First-principles data

formula & system & method & remark & lower bound on log10 of the uptake rate on bare silicon relative to Al$_2$O$_3$ at 500 °C & lower bound on log10 of the uptake rate on bare silicon relative to Al$_2$O$_3$ at 600 °C & upper bound of log₁₀ of the uptake rate on bare silicon relative to Al$_2$O$_3$ at 500 °C & upper bound of log₁₀ of the uptake rate on bare silicon relative to Al$_2$O$_3$ at 600 °C \\
\hline
bare Si(100), with buckled dimers (p(2×2)) versus amorphous Al2O3 with 7.2 OH per nm² & initial uptake of Si2H6 with no inhibitor, precursor at 10 Pa & transition-state theory on HSE06-D3(BJ)//r²SCAN+rVV10 (no better than guessing on published processes) & r2SCAN+rVV10 missed its lab check on sticking probabilities; first steps on ideal surfaces, not a film's selectivity; one patch of a glass that a learned potential made; the limits are for a further step that takes 1 s or no time; the slab has a lower form; this approach missed its lab check on selectivity & 3.6 & 2.6 & 5.0 & 4.5 \\